r2SCAN and r2SCAN+rVV10 predicts that Cs4SnO4 (P21/c) has an ε∞ of 3.19, an ionic part of the relative permittivity of 6.75, an optical refractive index of 1.79, a Δn of 0.021, an optical reflectivity at photon energies below Eg of 0.080 and an optical polarizability of 22.8 Å³ per formula unit.

r2SCAN with spin–orbit coupling predicts that electrons in antiperovskite Sr3SnO (Pm-3m) (remark: The undoped crystal's own electrons and holes change the coefficient by 10 μV/K or more up to 10¹⁹ per cm³ at 300 K, up to 10¹⁹ at 600 K and up to 10²⁰ at 900 K, and the second set's often at heavier doping and lower temperature too. Those values, of which some even have their sign reversed, hang on the gap, and on giving electrons and holes the same relaxation time. r2SCAN usually makes a gap too narrow. HSE06 gives these bands no gap) has a Seebeck coefficient α for a doping density of 1e+18/cm³ at room temperature of -67 μV/K, a Seebeck coefficient α for a doping density of 1e+19/cm³ at room temperature of -120 μV/K and a Seebeck coefficient α for a doping density of 1e+20/cm³ at room temperature of -51 μV/K.

r2SCAN with spin–orbit coupling gives Ca5Ga2Sb6 (Pbam) (remark: The undoped crystal's own electrons and holes change the coefficient by 10 μV/K or more up to 10¹⁹ per cm³ at 300 K, up to 10²⁰ at 600 K and up to 10²⁰ at 900 K, and the second set's often at heavier doping and lower temperature too. Those values, of which some even have their sign reversed, hang on the gap, and on giving electrons and holes the same relaxation time. r2SCAN usually makes a gap too narrow. HSE06 gives these bands a gap of 0.30 eV) an undoped Seebeck coefficient at room temperature in the density-of-states scattering model of -70 μV/K, an undoped Seebeck coefficient at 600 K in the density-of-states scattering model of -54 μV/K and an undoped Seebeck coefficient at 900 K in the density-of-states scattering model of -33 μV/K.

r2SCAN meta-GGA gives CaTiF6 (Fm-3m) (remark: has imaginary modes) an ε∞ of 2.05, an ionic part of the relative permittivity of 3.84, an optical refractive index of 1.43, a Δn of 0.000, an optical reflectivity at photon energies below Eg of 0.032 and an optical polarizability of 8.66 Å³ per formula unit.

r2SCAN meta-GGA predicts that SrLa3V4O16 (P-4m2) has a √⟨u_c²⟩ of Sr at 298 K of 0.077 Å, an rms thermal displacement of Sr atoms normal to the c axis at 298 K of 0.095 Å, a √⟨u_c²⟩ of La at 298 K of 0.070 Å, an rms thermal displacement of La atoms normal to the c axis at 298 K of 0.090 Å, a √⟨u_c²⟩ of V at 298 K of 0.066 Å and an rms thermal displacement of V atoms normal to the c axis at 298 K of 0.089 Å.

r2SCAN meta-GGA predicts that BaHo2PdO5 (P4/mbm) (remark: without LO-TO splitting) has a highest Γ-point phonon frequency of 719 cm^-1.

r2SCAN with spin–orbit coupling gives CB electrons in C6H6AgBF4N4 (Pc) a maximum power factor divided by relaxation time at room temperature of 11 ×10¹⁰ W/(m K² s), a maximum power factor divided by relaxation time at 600 K of 17 ×10¹⁰ W/(m K² s) and a maximum power factor divided by relaxation time at 900 K of 19 ×10¹⁰ W/(m K² s).

r2SCAN+rVV10 and r2SCAN predicts that ordered CdTe0.75Se0.25 (Pmm2) (remark: signs depend on the cell's orientation) has an e15 component of the piezoelectric stress tensor of 0.12 C/m², an e24 component of the piezoelectric stress tensor of -0.12 C/m², an e31 component of the piezoelectric stress tensor of 0.11 C/m², an e32 component of the piezoelectric stress tensor of -0.11 C/m² and an e33 component of the piezoelectric stress tensor of -0.01 C/m².

r2SCAN+U gives Y3FeO6 (Cmc21) (at 300 K) a Λ_median of heat-carrying phonons of 50 nm, a median velocity of the phonons responsible for heat conduction of 3.3 km/s and a τ_median of heat-conducting phonons of 11 ps.

r2SCAN meta-GGA gives Cu2HgSnTeS3 (Cm) an average phonon frequency of the Cu atoms of 109 cm^-1, an average phonon frequency of the Hg atoms of 57 cm^-1, an average phonon frequency of the Sn atoms of 134 cm^-1, an average phonon frequency of the Te atoms of 119 cm^-1 and an average phonon frequency of the S atoms of 242 cm^-1.

r2SCAN meta-GGA predicts that LiAlAs2O7 (C2) has a C11 of 192 GPa, a C12 of 67.0 GPa, a C13 of 92.1 GPa, a C22 of 191 GPa, a C23 of 77.4 GPa and a C33 of 251 GPa.

r2SCAN meta-GGA gives InGaS3 (P61) (remark: signs depend on the cell's orientation) a piezoelectric charge constant (d14) of -0.4 pC/N, a piezoelectric charge constant (d15) of 1.6 pC/N, a piezoelectric charge constant (d31) of 0.4 pC/N and a piezoelectric charge constant (d33) of -1.2 pC/N.

r2SCAN+U and HSE06 predicts that BaCuCoF6 (C2) has an ε∞ of 2.20, an ionic part of the relative permittivity of 5.60, an optical refractive index of 1.48, a Δn of 0.034, an optical reflectivity at photon energies below Eg of 0.038 and an optical polarizability of 9.57 Å³ per formula unit.

HSE06 with spin–orbit coupling gives CB electrons in YCd4O(BO3)3 (Cm) a Seebeck coefficient α for a doping density of 1e+18/cm³ at 600 K of -467 μV/K, a Seebeck coefficient α for a doping density of 1e+19/cm³ at 600 K of -272 μV/K and a Seebeck coefficient α for a doping density of 1e+20/cm³ at 600 K of -106 μV/K.

r2SCAN with spin–orbit coupling predicts that AgGaTeSe (Cc) (remark: The undoped crystal's own electrons and holes change the coefficient by 10 μV/K or more up to 10¹⁸ per cm³ at 900 K, and the second set's often at heavier doping and lower temperature too. Those values hang on the gap, and on giving electrons and holes the same relaxation time. r2SCAN usually makes a gap too narrow. HSE06 gives these bands a gap of 1.20 eV) has an undoped conductivity σ divided by scattering time τ at 600 K of 0.0024 ×10¹⁸ per Ω m s and an undoped conductivity σ divided by scattering time τ at 900 K of 0.050 ×10¹⁸ per Ω m s.

r2SCAN+U gives MnPtSbO6 (C2/c) (at 600 K) a median vg of heat-carrying phonons along the direction of lowest κ of 1.7 km/s and a median relaxation time τ of the heat carriers in the most thermally resistive direction of 6.2 ps.

r2SCAN meta-GGA gives KScO2 (R-3m) a gravimetric heat capacity at constant volume (298 K) of 0.707 kJ/(kg K).

r2SCAN+U and HSE06 predicts that CrTa2O5N (Pmn21) has a static dielectric constant ε0 of 32.8.

HSE06 with spin–orbit coupling gives CuAuAl2Te4 (I-4) an a-axis electrical conductivity per relaxation time σ/τ of the undoped material at 900 K of 0.00017 ×10¹⁸ per Ω m s and an intrinsic electrical conductivity in the c direction divided by the relaxation time at 900 K of 0.00016 ×10¹⁸ per Ω m s.

r2SCAN+U predicts that BaMn(PO4)2 (C2/m) has a vib. free energy (50 K) of 90 meV/atom, a vib. free energy (100 K) of 88 meV/atom, a vib. free energy (200 K) of 80 meV/atom, a vib. free energy (298 K) of 66 meV/atom, a vib. free energy (600 K) of -9 meV/atom and a vib. free energy (1000 K) of -160 meV/atom.

r2SCAN meta-GGA predicts that CaGa2Al2 (I4/mmm) has a total e–ph coupling constant of 0.50, a share of the total EPC constant due to the three lowest-frequency phonon branches of 41 %, a superconducting transition temperature of 1.0 K, an anisotropic Tc of 1.2 K, a Tc (McMillan) of 1.3 K and an Allen-Dynes superconducting critical temperature of 1.3 K.

r2SCAN+rVV10 and r2SCAN predicts that InSiTe (R-3m) has a wavenumber ν̃ of the most intense IR line of 148 cm^-1, an IR intensity of the most intense mode of 171 km/mol, an IR intensity summed over all modes of 196 km/mol and a wavenumber of the highest-lying longitudinal polar phonon of 289 cm^-1.

r2SCAN meta-GGA gives ZnBeSe2 (Pmn21) a powder SHG coefficient of 9.01 pm/V, a largest nonlinear optical coefficient d with fundamental and second harmonic polarised in the same direction of 13.0 pm/V and a Miller δ of 0.073 pm/V.

r2SCAN+rVV10 predicts that Ba3SrCa2Te6 (C2/m) has an rms vibrational amplitude of barium along a single axis at T = 0 K of 0.041 Å, an rms vibrational amplitude of strontium along a single axis at T = 0 K of 0.045 Å, an rms vibrational amplitude of calcium along a single axis at T = 0 K of 0.057 Å and an rms vibrational amplitude of tellurium along a single axis at T = 0 K of 0.042 Å.

r2SCAN meta-GGA predicts that CuZnGaSe3 (Cm) (remark: without LO-TO splitting) has a highest Γ-point phonon frequency of 263 cm^-1.

r2SCAN+rVV10 gives LiCaBi (Pnma) (calculated at 300 K) a grain-interior phonon thermal conductivity parallel to a at 100 nm grain size of 2.2 W m⁻¹ K⁻¹, an intragrain lattice thermal conductivity along b for a grain size of 100 nm of 2.4 W m⁻¹ K⁻¹ and a c-axis lattice thermal conductivity of a single 100 nm grain of 1.8 W m⁻¹ K⁻¹.

r2SCAN meta-GGA gives K2NiF4-type SrLaCoO4 (I4mm) an ordinary refractive index of 2.501 and a refractive index nc (E ∥ c) of 2.415.

r2SCAN+U gives Mn4Ta2O9 (P-3c1) (calculated at 300 K) a phonon frequency below which 50% of the heat is carried of 56 cm^-1 and a phonon frequency below which 90% of the heat is carried of 152 cm^-1.

r2SCAN with spin–orbit coupling predicts that electrons in SrCaGa4O8 (Imm2) has a Seebeck coefficient α for a doping density of 1e+18/cm³ at 900 K of -509 μV/K, a Seebeck coefficient α for a doping density of 1e+19/cm³ at 900 K of -313 μV/K and a Seebeck coefficient α for a doping density of 1e+20/cm³ at 900 K of -136 μV/K.

HSE06 with spin–orbit coupling gives CB electrons in Ca2MgAs2 (Cmc21) a maximum power factor divided by relaxation time at room temperature of 4.5 ×10¹⁰ W/(m K² s), a maximum power factor divided by relaxation time at 600 K of 14 ×10¹⁰ W/(m K² s) and a maximum power factor divided by relaxation time at 900 K of 26 ×10¹⁰ W/(m K² s).

HSE06 hybrid DFT gives ZnAs2 (I4122) an ε∞ of 13.3, an optical refractive index of 3.64, a Δn of 0.145, an optical reflectivity at photon energies below Eg of 0.324 and an optical polarizability of 12.4 Å³ per formula unit.

r2SCAN meta-GGA gives Pr2TiO5 (Pnma) (calculated at 300 K) a grain-interior phonon thermal conductivity parallel to a at 100 nm grain size of 2.4 W m⁻¹ K⁻¹, an intragrain lattice thermal conductivity along b for a grain size of 100 nm of 5.0 W m⁻¹ K⁻¹ and a c-axis lattice thermal conductivity of a single 100 nm grain of 2.0 W m⁻¹ K⁻¹.